According to r2SCAN+rVV10, K2NaCrF6 (Fm-3m) has a magnetic moment of 0.30 μB/atom.

At the HISS level, SmCo₂Ge₂ (I4/mmm, no. 139) shows a magnetic moment of 1.19 μB/atom.

At the r²SCAN level, a (010)-oriented surface of CoZnSn (Ama2, no. 40) (thickness t = 8.1 Å) shows a magnetic moment of 0.45 μB/atom.

According to r²SCAN, Sc₂V₂O₇ (C2/m, no. 12) has a magnetic moment of 0.18 μB/atom.

According to HSE12, the (11-20) surface of AgMnSe2 (P-3m1) (3.8 Å film) has a magnetic moment of 1.00 μB/atom.

At the PBEsol+SOC level, NaTbS₂ (R3̄m, no. 166) shows a magnetic moment of 1.48 μB/atom.

According to MGGAC, a thin (101̄1)-oriented layer of Ti₃In₂ (parent-cubic {411} orientation, thickness of about 8 Å, with replacement of the outermost indium by aluminum) has a magnetic moment of 0.64 μB/atom.

According to r²SCAN, beta-H₂CoO₂ has a magnetic moment of 0.60 μB/atom.

According to BEEF-vdW, a (001)-oriented surface of Cr₃Co (Cmcm, no. 63) (thickness t = 8.0 Å) (remark: doubtful) has a magnetic moment of 0.57 μB/atom.

According to GGA-PBEsol, Co₂Cu₅ (C2/m, no. 12) has a magnetic moment of 0.43 μB/atom.

At the GGA-PBEsol level, MnAu2Sn6 (Immm) shows a magnetic moment of 0.29 μB/atom.

At the GGA-PBEsol level, B2 USb shows a magnetic moment of 1.41 μB/atom.

At the TM level, NbCo₃ (Pmmn, no. 59) shows a magnetic moment of 0.45 μB/atom. In the lab, NbCo3 (C15, Fd-3m) shows a saturation moment per atom of 0.128 μB.

According to vdW-DF, a (100)-oriented surface of VNbO₄ (P4̄2₁m, no. 113) (thickness t = 7.0 Å) has a magnetic moment of 0.22 μB/atom.

According to HSE03, the (100) surface of Fe2Pd8Sb (C2/m) (6.7 Å film) has a magnetic moment of 0.77 μB/atom.

At the HISS level, a (110)-oriented surface of FePt₄Pd (P4/mmm, no. 123) (thickness t = 7.7 Å) shows a magnetic moment of 0.83 μB/atom.

According to r²SCAN, a thin (001)-oriented layer of Cr₂TeO₆ (about 9 Å thick, with selenium in place of the outermost oxygen) has a magnetic moment of 0.73 μB/atom.

At the HSE level, a (010)-oriented surface of GdO₂ (C2/m, no. 12) (thickness t = 3.9 Å) shows a magnetic moment of 2.33 μB/atom.

According to HSE, scheelite-type NdAsO₄ has a magnetic moment of 0.50 μB/atom.

According to PBEsol+SOC, K₂TlFeO₄ (I4̄, no. 82) (remark: not the ground state) has a magnetic moment of 0.62 μB/atom.

According to HSE, a thin (010)-oriented layer of MgNi₅ (about 11 Å thick, with palladium in place of the outermost nickel) has a magnetic moment of 0.39 μB/atom.

At the GGA-PBEsol level, a (001)-oriented surface of IrCo (Pnma, no. 62) (thickness t = 10.3 Å) shows a magnetic moment of 0.83 μB/atom.

At the GAM level, Mn₂ZrWO₈ (Cmmm, no. 65) (remark: not the ground state) shows a magnetic moment of 0.67 μB/atom.

At the r²SCAN level, a thin (100)-oriented layer of RuZn₃ (about 7 Å thick, with lithium in place of the outermost zinc) shows a magnetic moment of 0.21 μB/atom.